Computed values

When an In atom (bonded to 7 O at 2.15 to 2.50 Å) in amorphous In-Zn-O with In:Zn = 2:1 (melt-quench model no. 4, without defects) is calculated with LAK on r2SCAN geometries (remark: such values missed their lab check, which had only other elements; a learned potential made the glass), the indium-115 quadrupolar coupling C_Q is 134 MHz.
When an In atom (bonded to 6 O at 2.10 to 2.38 Å) in amorphous In2O3 (defect-free, quenched sample 6) is calculated with LAK on r2SCAN geometries (remark: such values missed their lab check, which had only other elements; a learned potential made the glass), the indium-115 quadrupolar coupling C_Q is -221 MHz.
When an In atom (bonded to 4 O and 1 H; to 5 O without the defect; 2.20 Å from the defect) at an O vacancy holding one H (charge +1; as H on metal; the missing O was bonded to 3 In; nearest metals In at 2.1 Å, In at 2.3 Å, In at 2.4 Å, Zn at 3.1 Å and In at 3.8 Å) in amorphous In-Zn-O with In:Zn = 5:1 is calculated with r2SCAN meta-GGA (remark: such values missed their lab check, which had only other elements; a learned potential made the glass; the sign means little, as η is near 1), the indium-115 quadrupolar coupling C_Q is 264 MHz and the quadrupole asymmetry parameter η is 0.99.
We ran LAK on r2SCAN geometries on an In atom (bonded to 6 O; 2.06 Å from the defect) at an O vacancy (charge +2; the missing O was bonded to 4 In; nearest metals In at 2.1 Å, In at 2.2 Å, In at 2.5 Å, In at 2.7 Å and In at 3.0 Å) in amorphous InGaZnO_x (In/Ga/Zn molar ratio 10/1/1) (remark: such values missed their lab check, which had only other elements; a learned potential made the glass; includes a lasting rearrangement of the glass) and found that its indium-115 quadrupolar coupling C_Q is 121 MHz.
When an In atom (bonded to 6 O at 2.06 to 2.41 Å) (the lower in coupling of 2 such) in amorphous InGaZnO_x (In/Ga/Zn molar ratio 3/2/1) (melt-quench model no. 4, without defects) is calculated with LAK on r2SCAN geometries (remark: such values missed their lab check, which had only other elements; a learned potential made the glass), the indium-115 quadrupolar coupling C_Q is -296 MHz.
We ran LAK on r2SCAN geometries on an In atom (bonded to 6 O at 2.12 to 2.34 Å) in amorphous In-Ga-O with In:Ga = 2:1 (melt-quench model no. 8, without defects) (remark: such values missed their lab check, which had only other elements; a learned potential made the glass) and found that its indium-115 quadrupolar coupling C_Q is -216 MHz.
We ran r2SCAN meta-GGA on an In atom (bonded to 5 O; 3.17 Å from the defect) at an O vacancy holding two H (charge +2; as one H on metal and a hydroxyl; the missing O was bonded to 1 In and 2 Zn; nearest metals Zn at 1.9 Å, Zn at 2.0 Å, In at 2.2 Å, Zn at 2.7 Å and Zn at 3.1 Å) in amorphous InGaZnO_x (In/Ga/Zn molar ratio 5/1/6) (remark: such values missed their lab check, which had only other elements; a learned potential made the glass; the sign means little, as η is near 1) and found that its indium-115 quadrupolar coupling C_Q is 249 MHz and its quadrupole asymmetry parameter η is 0.91.
We ran r2SCAN meta-GGA on an In atom (bonded to 6 O; to 5 O without the defect; 3.78 Å from the defect) at interstitial H (charge -1; as H on metal; nearest metals Zn at 1.6 Å, Ga at 1.8 Å, Ga at 2.6 Å, Ga at 3.2 Å and In at 3.2 Å) in amorphous InGaZnO_x (In/Ga/Zn molar ratio 1/2/1) (remark: such values missed their lab check, which had only other elements; a learned potential made the glass; usually not the lowest form at this charge; includes a lasting rearrangement of the glass; the sign means little, as η is near 1) and found that its indium-115 quadrupolar coupling C_Q is -248 MHz and its quadrupole asymmetry parameter η is 0.99.
When an In atom (bonded to 5 O at 2.05 to 2.37 Å) (the higher in coupling of 2 such) in amorphous In-Ga-O with In:Ga = 1:1 (melt-quench model no. 8, without defects) is calculated with r2SCAN with semicore states (remark: such values missed their lab check, which had only other elements; a learned potential made the glass), the indium-115 quadrupolar coupling C_Q is 357 MHz.
We ran HSE06 on r2SCAN geometries on an In atom (bonded to 5 O; to 4 O without the defect; 2.11 Å from the defect) at an O vacancy (charge +2; the missing O was bonded to 3 In and 1 Zn; nearest metals In at 2.1 Å, In at 2.4 Å, In at 2.7 Å, Zn at 2.8 Å and Zn at 3.4 Å) in amorphous In-Ga-Zn oxide (In:Ga:Zn = 2:1:3) (remark: such values missed their lab check, which had only other elements; a learned potential made the glass; includes a lasting rearrangement of the glass) and found that its indium-115 quadrupolar coupling C_Q is -338 MHz.
When an In atom (with a share of the trapped electrons; neighbours O at 2.12, 2.14, 2.17, 2.23 and 2.24 Å; nearest metal In at 2.95 Å; 2.17 Å from the defect) at an O vacancy with one H 2.6 Å away (charge -1; as H on metal; the missing O was bonded to 3 In; the metals nearest to the vacant site are In at 1.6 Å, In at 2.2 Å, In at 2.5 Å, In at 2.8 Å and Ga at 3.0 Å) in amorphous In-Ga-O with In:Ga = 3:1 is calculated with LAK on r2SCAN geometries (remark: such values missed their lab check, which had only other elements; a learned potential made the glass; it may ionize in a larger cell; metals trap two of the electrons, and in HSE06 such forms are almost never as stable as charge +1), the indium-115 quadrupolar coupling C_Q is -77 MHz and the quadrupole asymmetry parameter η is 0.65.
We ran LAK on r2SCAN geometries on an In atom (bonded to 4 O and 1 H; to 5 O without the defect; 1.92 Å from the defect) at an O vacancy with one H 3.6 Å away (charge -1; as H on metal; the missing O was bonded to 1 In and 3 Zn; the metals nearest to the vacant site are In at 2.0 Å, Zn at 2.1 Å, In at 2.4 Å, In at 2.6 Å and Zn at 3.1 Å) in amorphous In-Zn-O with In:Zn = 1:1 (remark: such values missed their lab check, which had only other elements; a learned potential made the glass; it may ionize in a larger cell; metals trap two of the electrons, and in HSE06 such forms are almost never as stable as charge +1) and found that its indium-115 quadrupolar coupling C_Q is 144 MHz.
We ran r2SCAN with semicore states on an In atom (bonded to 6 O at 2.05 to 2.45 Å) in amorphous InGaZnO_x (In/Ga/Zn molar ratio 1/3/2) (melt-quench model no. 8, without defects) (remark: such values missed their lab check, which had only other elements; a learned potential made the glass) and found that its indium-115 quadrupolar coupling C_Q is 269 MHz.
We ran r2SCAN meta-GGA on an In atom (bonded to 5 O; 3.09 Å from the defect) at an O vacancy with one H 4.2 Å away (charge -1; as H on metal; the missing O was bonded to 2 In and 2 Zn; the metals nearest to the vacant site are In at 1.6 Å, Zn at 2.0 Å, Zn at 2.5 Å, In at 3.1 Å and Zn at 3.3 Å) in amorphous In-Zn-O with In:Zn = 1:2 (remark: such values missed their lab check, which had only other elements; a learned potential made the glass; it may ionize in a larger cell; metals trap two of the electrons, and in HSE06 such forms are almost never as stable as charge +1) and found that its indium-115 quadrupolar coupling C_Q is -227 MHz and its quadrupole asymmetry parameter η is 0.70.
When an In atom (bonded to 5 O; 2.68 Å from the defect) at interstitial H (charge -1; as a hydroxyl; nearest metals In at 2.6 Å, In at 2.7 Å, In at 2.7 Å, In at 2.8 Å and In at 2.9 Å) in amorphous InGaZnO_x (In/Ga/Zn molar ratio 2/3/1) is calculated with r2SCAN meta-GGA (remark: such values missed their lab check, which had only other elements; a learned potential made the glass; it may ionize in a larger cell; metals trap two of the electrons, and in HSE06 such forms are almost never as stable as charge +1; includes a lasting rearrangement of the glass), the indium-115 quadrupolar coupling C_Q is -175 MHz and the quadrupole asymmetry parameter η is 0.76.
We ran LAK on r2SCAN geometries on an In atom (bonded to 6 O at 2.05 to 2.26 Å) in amorphous In-Ga-O with In:Ga = 1:2 (melt-quench model no. 3, without defects) (remark: such values missed their lab check, which had only other elements; a learned potential made the glass) and found that its indium-115 quadrupolar coupling C_Q is -191 MHz.
When an In atom (bonded to 6 O at 2.05 to 2.48 Å) in amorphous InGaZnO_x (In/Ga/Zn molar ratio 2/1/2) (melt-quench model no. 7, without defects) is calculated with LAK on r2SCAN geometries (remark: such values missed their lab check, which had only other elements; a learned potential made the glass), the indium-115 quadrupolar coupling C_Q is -307 MHz.
We ran LAK on r2SCAN geometries on an In atom (bonded to 6 O at 2.12 to 2.28 Å) (the higher in coupling of 2 such) in amorphous In-Ga-Zn oxide (In:Ga:Zn = 4:1:1) (defect-free, quenched sample 6) (remark: such values missed their lab check, which had only other elements; a learned potential made the glass) and found that its indium-115 quadrupolar coupling C_Q is 169 MHz.
When an In atom (with a share of the trapped electrons; neighbours O at 2.08, 2.09, 2.14 and 2.14 Å; H at 1.98 Å; nearest metal Zn at 3.11 Å; 1.98 Å from the defect) at an O vacancy with one H 3.3 Å away (charge -1; as H on metal; the missing O was bonded to 3 In and 1 Zn; the metals nearest to the vacant site are In at 1.7 Å, In at 2.1 Å, In at 2.5 Å, In at 2.7 Å and Zn at 3.7 Å) in amorphous InGaZnO_x (In/Ga/Zn molar ratio 3/1/2) is calculated with HSE06 on r2SCAN geometries (remark: such values missed their lab check, which had only other elements; a learned potential made the glass; it may ionize in a larger cell; metals trap two of the electrons, and in HSE06 such forms are almost never as stable as charge +1), the indium-115 quadrupolar coupling C_Q is -144 MHz and the quadrupole asymmetry parameter η is 0.48.
We ran HSE06 on r2SCAN geometries on an In atom (bonded to 5 O; 3.57 Å from the defect) at an O vacancy with one H 2.4 Å away (charge -1; as H on metal; the missing O was bonded to 1 Ga and 2 Zn; the metals nearest to the vacant site are Zn at 1.5 Å, Ga at 1.6 Å, Zn at 1.6 Å, Zn at 3.5 Å and Ga at 3.6 Å) in low-density amorphous InGaZnO4 (5.24 g/cm³) (remark: such values missed their lab check, which had only other elements; a learned potential made the glass; metals trap two of the electrons, and in HSE06 such forms are almost never as stable as charge +1) and found that its indium-115 quadrupolar coupling C_Q is 223 MHz.
We ran r2SCAN meta-GGA on an In atom (bonded to 5 O; to 6 O without the defect; 2.50 Å from the defect) at an O vacancy (charge +2; the missing O was bonded to 2 In and 2 Zn; nearest metals Zn at 2.2 Å, In at 2.5 Å, Zn at 2.6 Å, In at 2.7 Å and Zn at 3.6 Å) in amorphous InGaZnO_x (In/Ga/Zn molar ratio 3/1/1) (remark: such values missed their lab check, which had only other elements; a learned potential made the glass) and found that its indium-115 quadrupolar coupling C_Q is -293 MHz and its quadrupole asymmetry parameter η is 0.61.
We ran LAK on r2SCAN geometries on an In atom (with a share of the trapped electrons; neighbours O at 2.15, 2.16, 2.19 and 2.27 Å; nearest metal Ga at 2.65 Å; 1.77 Å from the defect) at an O vacancy holding one H (charge -1; as H on metal; the missing O was bonded to 1 In and 2 Ga; nearest metals Ga at 1.7 Å, In at 1.8 Å, Ga at 2.2 Å, Ga at 3.2 Å and Ga at 3.3 Å) in amorphous In-Ga-O with In:Ga = 1:5 (remark: such values missed their lab check, which had only other elements; a learned potential made the glass; metals trap two of the electrons, and in HSE06 such forms are almost never as stable as charge +1) and found that its indium-115 quadrupolar coupling C_Q is 326 MHz and its quadrupole asymmetry parameter η is 0.76.